Calculated properties

formula & system & method & remark & result \\
\hline
a-In–Ga–Zn–O with cation ratio In:Ga:Zn = 2:2:1 & O atom (bonded to 1 In and 2 Ga; 3.00 Å from the defect) at interstitial H (charge -1; as H on metal; nearest metals Zn at 1.7 Å, Ga at 1.7 Å, Ga at 3.1 Å, Ga at 3.4 Å and Zn at 3.5 Å) & LAK on r2SCAN geometries & such values missed their lab check; a learned potential made the glass; usually not the lowest form at this charge & ¹⁷O quadrupolar coupling constant C_Q 5.00 MHz \\
a-In–Ga–Zn–O with cation ratio In:Ga:Zn = 2:1:2 & O atom (bonded to 2 In, 1 Ga and 1 Zn; 3.53 Å from the defect) at an O vacancy holding two H (charge +2; as one H on metal and a hydroxyl; the missing O was bonded to 2 In and 2 Zn; nearest metals In at 2.2 Å, In at 2.6 Å, Zn at 2.7 Å, Zn at 3.0 Å and In at 3.8 Å) & HSE06 on r2SCAN geometries & such values missed their lab check; a learned potential made the glass; the structure isn't a minimum in HSE06; the sign means little, as η is near 1 & ¹⁷O quadrupolar coupling constant C_Q -0.85 MHz \\
a-In–Ga–Zn–O with cation ratio In:Ga:Zn = 3:1:2 & O atom (bonded to 3 In and 1 Zn; 3.40 Å from the defect) at interstitial H (charge +1; as a hydroxyl; nearest metals In at 2.6 Å, In at 2.7 Å, In at 2.8 Å, Ga at 2.8 Å and In at 2.9 Å) & LAK on r2SCAN geometries & such values missed their lab check; a learned potential made the glass & ¹⁷O quadrupolar coupling constant C_Q 1.84 MHz \\
In-Ga-O in the amorphous phase (In:Ga at. ratio 1:5) & O atom (bonded to 2 Ga at 1.79 to 1.81 Å), defect-free, quenched sample 1 & r2SCAN with semicore states & such values missed their lab check; a learned potential made the glass & ¹⁷O quadrupolar coupling constant C_Q 5.27 MHz \\
a-In–Ga–Zn–O with cation ratio In:Ga:Zn = 1:3:2 & O atom (bonded to 1 In and 2 Ga at 1.85 to 2.13 Å), defect-free, quenched sample 7 & HSE06 on r2SCAN geometries & such values missed their lab check; a learned potential made the glass & ¹⁷O quadrupolar coupling constant C_Q 5.77 MHz \\
amorphous InGaZnO4 of low density (4.75 g/cm³) & O atom (bonded to 1 In, 1 Ga and 1 Zn; 3.18 Å from the defect) at an O vacancy holding two H (charge 0; as two H on metals; the missing O was bonded to 2 In and 1 Ga; nearest metals Ga at 1.9 Å, In at 2.3 Å, In at 2.3 Å, In at 3.5 Å and Zn at 4.0 Å) & LAK on r2SCAN geometries & such values missed their lab check; a learned potential made the glass; the sign means little, as η is near 1 & ¹⁷O quadrupolar coupling constant C_Q -3.89 MHz \\
In-Ga-O in the amorphous phase (In:Ga at. ratio 3:1) & O atom (bonded to 3 In and 1 Ga at 1.86 to 2.30 Å), defect-free, quenched sample 4 & r2SCAN with semicore states & such values missed their lab check; a learned potential made the glass & ¹⁷O quadrupolar coupling constant C_Q -2.30 MHz \\
Ga-Zn-O in the amorphous phase (Ga:Zn at. ratio 1:2) & O atom (bonded to 2 Ga and 1 Zn; 2.23 Å from the defect) at interstitial H (charge +1; as a hydroxyl; nearest metals Zn at 2.5 Å, Zn at 2.5 Å, Zn at 2.5 Å, Zn at 2.9 Å and Ga at 2.9 Å) & HSE06 on r2SCAN geometries & such values missed their lab check; a learned potential made the glass & ¹⁷O quadrupolar coupling constant C_Q 4.58 MHz \\
In-Zn-O in the amorphous phase (In:Zn at. ratio 1:3) & O atom (bonded to 1 In and 3 Zn at 1.94 to 2.11 Å), defect-free, quenched sample 1 & HSE06 on r2SCAN geometries & such values missed their lab check; a learned potential made the glass & ¹⁷O quadrupolar coupling constant C_Q 4.48 MHz \\
a-In–Ga–Zn–O with cation ratio In:Ga:Zn = 4:2:3 & O atom (bonded to 4 In; to 3 In without the defect; 2.76 Å from the defect) at interstitial H (charge -1; as H on metal; nearest metals In at 1.8 Å, Zn at 2.3 Å, In at 2.8 Å, Zn at 3.0 Å and Zn at 3.1 Å) & HSE06 on r2SCAN geometries & such values missed their lab check; a learned potential made the glass; usually not the lowest form at this charge; the sign means little, as η is near 1 & ¹⁷O quadrupolar coupling constant C_Q -1.19 MHz \\
a-In–Ga–Zn–O with cation ratio In:Ga:Zn = 4:1:1 & O atom (bonded to 2 In and 1 Ga; 3.19 Å from the defect) at an O vacancy holding two H (charge +2; as one H on metal and a hydroxyl; the missing O was bonded to 3 In and 1 Ga; nearest metals In at 2.2 Å, In at 2.2 Å, In at 2.3 Å, Ga at 2.4 Å and In at 3.1 Å) & r²SCAN & such values missed their lab check; a learned potential made the glass & ¹⁷O quadrupolar coupling constant C_Q 4.99 MHz; asymmetry parameter of the nuclear quadrupole interaction 0.42 \\
amorphous In-Zn oxide (In:Zn = 1:1) & O atom (bonded to 2 In and 1 Zn; 2.69 Å from the defect) at interstitial H (charge -1; as H on metal; nearest metals Zn at 1.7 Å, Zn at 1.8 Å, In at 2.2 Å, Zn at 3.3 Å and Zn at 3.3 Å) & r²SCAN & such values missed their lab check; a learned potential made the glass; usually not the lowest form at this charge; includes a lasting rearrangement of the glass & ¹⁷O quadrupolar coupling constant C_Q 4.76 MHz; asymmetry parameter of the nuclear quadrupole interaction 0.65 \\